Calculated properties

When a Sc–C defect pair (Sc_Zr–C_O) in m-ZrO2 (charge 0, spin 1/2, on the O site with 3 Zr at a mean 2.09 Å, about C1 symmetry, nucleus: Zr with 6 O at 2.04 to 2.34 Å and 1 C at 2.41 Å, 2.41 Å from the atom with the most spin) is calculated with HSE (remark: this charge is never the stable one; the isotropic part is numerically unsure by about 3 MHz; the isotropic part lacks core polarization), the ⁹¹Zr Fermi contact term A_iso is -17.0 MHz. When S on O's site in HfZrO4 (space group Pc) (polar orthorhombic phase, Hf and Zr in alternate (001) planes, charge +1, spin 1/2, on the O site with 2 Hf and 1 Zr at a mean 2.11 Å, about C1 symmetry, nucleus: Zr with 6 O at 2.03 to 2.35 Å and 1 S at 2.50 Å, 2.5 Å from the atom with the most spin) is calculated with PBEsol on HSE06 geometries (remark: this charge is never the stable one; the isotropic part is numerically unsure by about 3 MHz; the isotropic part lacks core polarization), the ⁹¹Zr Fermi contact term A_iso is 5.56 MHz. When a Cu–Zr defect pair (Cu_i–Zr_Si) in α-quartz SiO2 (charge 0, spin 1/2, about C1 symmetry, nucleus: Zr with 4 O at 1.93 to 2.00 Å and 1 Cu at 2.61 Å, part of the defect, 2.61 Å from the atom with the most spin) is calculated with HSE (remark: hardly checked against measurements for such a metal; this charge is never the stable one; the isotropic part is numerically unsure by about 3 MHz; the isotropic part lacks core polarization), the ⁹¹Zr Fermi contact term A_iso is -168 MHz. We ran r2SCAN on HSE06 geometries on a Zr–F defect pair (Zr_Al–F_O) in corundum (Al2O3) (charge +1, spin 1/2, about C1 symmetry, nucleus: Zr with 5 O at 1.99 to 2.16 Å and 1 F at 2.12 Å, part of the defect and with the most spin) (remark: hardly checked against measurements for such a metal; much of the isotropic part may be the PAW potential's error; the isotropic part is numerically unsure by about 3 MHz; the orbital term is left out, and may be large; the isotropic part lacks core polarization; in a test radical the isotropic part was over 25% off the all-electron value) and found that its ⁹¹Zr Fermi contact term A_iso is 143 MHz.